DFT results

r2SCAN+U run on MnCu2SiO4 (I-42m) finished: density = 4.92 g/cm³, energy above competing phases = 110 meV/atom